First-principles data

compound  space group  functional  field gradient Vzz (Y) [×10²¹ V/m²]  field gradient's asymmetry (Y)  field gradient Vzz (Co) [×10²¹ V/m²]  field gradient's asymmetry (Co)  quadrupole coupling size (Co) [MHz]  highest NQR line (Co) [MHz]
Co1 Ga6 Y1  P4/mmm, #123  r²SCAN  6.58  0.00  1.05  0.00  10.7  2.29